First-principles data

1. MoFe2B4 in No. 71, +2.25% (100) biaxial strain, out-of-plane dimension fixed: DFT (PBE) net magnetic moment 0.21 μB per atom
2. HfTaFe4 in No. 186: DFT (PBE) lattice constant a 4.863 Å, lattice constant c 7.932 Å, density 11.91 g/cm³, mean distance to the nearest neighbour 2.558 Å, shortest distance from Hf to its first shell of neighbours 2.840 Å, longest distance from Hf to its first shell of neighbours 2.980 Å
3. SiGe2C in P3m1: DFT (PBE) (remark: doubtful: it includes the strain energy of another functional's geometry) formation energy 0.67 eV per atom
4. ordered W0.5Mo0.5Co3 in No. 187: DFT (r2SCAN) net magnetic moment 0.37 μB per atom
5. Ti3Co3SiGe2 in No. 174: DFT (PBE) lattice constant a 6.112 Å, lattice constant c 3.762 Å, density 6.737 g/cm³, mean distance to the nearest neighbour 2.422 Å
6. ordered Ge0.25Si0.75 in No. 10: PET-OMAD-S (machine-learned potential) bulk modulus 82 GPa
7. Mn2CoAuP2 in No. 31: DFT (PBE) density of states within about 0.4 eV of the Fermi level 0.682 states/eV per atom, spin polarisation near the Fermi level -7.28 %, largest spin moment on one atom 3.489 μB
8. SnO in No. 31: rev-vdW-DF2 calculated band gap 1.44 eV [experimental value: SnO (P4/nmm): band gap = 0.7 eV (indirect, optical absorption)]